{"formula": "AgNi3Sn3 intermetallic", "sg": "Cm", "xc": "DFT (r2SCAN)", "ΔE_f [eV atom⁻¹]": -0.07}
{"formula": "Sn7Ge7Si2", "sg": "P3m1", "xc": "DFT (LDA)", "remark": "doubtful: it includes the strain energy of another functional's geometry", "ΔE_f [eV atom⁻¹]": 0.07}
{"formula": "CaC2-III", "sg": "C2/m", "xc": "PET-MAD-S 1.6 (machine-learned potential)", "ΔE_f [eV atom⁻¹]": -0.21, "expt.": "CaC2 (C11, I4/mmm): formation enthalpy = -59.8 kJ/mol (298 K)"}
{"formula": "TaNb2Mo3 intermetallic", "sg": "I4/mmm", "case": "56% unlike-species pairs, I4/mmm ordering", "xc": "N12", "remark": "doubtful: it includes the strain energy of another functional's geometry", "ΔE_f [eV atom⁻¹]": -0.14}
{"formula": "Ti2RuNiBi2 intermetallic", "sg": "I-42d", "xc": "hybrid DFT (HSE06)", "ΔE_f [eV atom⁻¹]": -0.44}
{"formula": "Lu2TeS", "sg": "R3m", "xc": "SCAN+rVV10", "ΔE_f [eV atom⁻¹]": -1.70}
{"formula": "barium lead hafnium oxide BaPbHf2O6", "sg": "Fm-3m", "xc": "MS1", "ΔE_f [eV atom⁻¹]": -3.06}
{"formula": "Hf2Ir5Mn intermetallic", "sg": "Amm2", "xc": "DFT (r2SCAN)", "ΔE_f [eV atom⁻¹]": -0.78}
{"formula": "AuAg intermetallic", "sg": "Pm-3m", "xc": "SCAN+rVV10", "ΔE_f [eV atom⁻¹]": -0.04, "expt.": "Ag0.5Au0.5 (alloy, Fm-3m): formation enthalpy = -0.95 kcal/mol (solid solution)"}
{"formula": "niobium pentoxide", "sg": "Pmma", "xc": "DFT (r2SCAN)", "ΔE_f [eV atom⁻¹]": -2.89, "expt.": "Nb2O5 (phase not stated): formation enthalpy = -1945.4 kJ/mol"}
{"formula": "Ga5InP4Sb2", "sg": "P3m1", "xc": "DFT-PBEsol", "ΔE_f [eV atom⁻¹]": -0.20}
{"formula": "ZnAlNO", "sg": "Pmc2_1", "xc": "DFT (r2SCAN)", "ΔE_f [eV atom⁻¹]": -1.74}